| crystal | case | functional | remark | result |
|---|---|---|---|---|
| AlMe2Cl adsorbed on bare NiAl(110) | coverage 1.08 per nm², intact | vdW-DF2 | the same calculation in r2SCAN+rVV10 missed its lab check | adsorption energy (against half a free [AlMe2Cl]2 molecule) -0.10 eV |
| gas-phase ligand exchange between Co(TMEDA)Cl2 and BH3 to give CoH(TMEDA)Cl and BH2Cl | tmeda: tetramethylethylenediamine | collision-limit rate theory on PW6B95-D3(BJ)//ωB97X-D3(BJ) | not checked against measurements; no saddle was found, and the real rate may be far lower | log10 of an upper bound on the rate constant in cm³ molecule⁻¹ s⁻¹ (100 °C, high-pressure limit) -19.7; log10 of an upper bound on the rate constant in cm³ molecule⁻¹ s⁻¹ (200 °C, high-pressure limit) -17.2; log10 of an upper bound on the rate constant in cm³ molecule⁻¹ s⁻¹ (300 °C, high-pressure limit) -15.5; log10 of an upper bound on the rate constant in cm³ molecule⁻¹ s⁻¹ (400 °C, high-pressure limit) -14.3 |
| gaseous ZnCl(dmp) | name: chloro(3-dimethylaminopropyl)zinc | r²SCAN-D4//ωB97X-D3(BJ) | not checked against measurements; the ion is at best metastable | anion vertical detachment energy 0.95 eV |
| the reaction SiH2OH* → SiHOH* + H* on Si-terminated Mo3Si(110) | - | rev-vdW-DF2 | not checked against measurements | reaction energy (each species adsorbed separately) 0.09 eV |